We ran HSE on an O vacancy near the interface of amorphous Al2O3 on amorphous InGaZnO4 (4.2 Å into the amorphous Al2O3 from interface 2, at a site bonded to 3 Al) (remark: one site in one model; one charge is only metastable; not converged with the cell's size; a lower structure may be missing; this method missed its lab check; includes rebonding) and found that its vertical level above valence band of amorphous InGaZnO4 (charge +1 to +2) is 1.97 eV, its relaxation energy after the vertical transition (charge +1 to +2) is 3.51 eV and its mass-weighted displacement ΔQ between the charge states (+2/+1) is 21.6 amu^½ Å.